- the gas-phase reaction SiH3(NHEt) → SiH2 + EtNH2: transition-state theory on CCSD(T)//PBE0-D3(BJ) (remark: not checked against measurements) log10 k∞ (s⁻¹) at 200 °C -19.1, log10 k∞ (s⁻¹) at 300 °C -13.4, log10 k∞ (s⁻¹) at 400 °C -9.5
- gas-phase dissociative ionization e⁻ + Cu(nacnac)(CO) → Cu(nacnac)⁺ + CO + 2 e⁻, nacnac: N,N'-dimethyl-2,4-pentanediiminato: ωB97M-V//ωB97X-D3(BJ) (remark: not checked against measurements) thermochemical threshold at 0 K 7.86 eV
- corundum (alumina), silicon at the aluminum position next to a missing aluminum atom, charge 0, spin 1, about C1 symmetry, nucleus: Al with 6 O at 1.82 to 1.99 Å, 1.94 Å from the atom with the most spin: HSE (remark: the isotropic part lacks core polarization) ²⁷Al Fermi contact coupling A_iso -11.4 MHz, axial hyperfine coupling constant b of ²⁷Al with A∥ = a + 2b 0.62 MHz
- the reaction MoF6* + B* → MoF5* + BF* on Mo(110) precovered with 23.2 B per nm², 1.12 nm² cell: RPBE//rev-vdW-DF2 (remark: a ligand has nearly left the adsorbed molecule; only an estimate, as no saddle converged; the top lies below the separated reactants or products) reverse reaction barrier with respect to separately adsorbed products 1.08 eV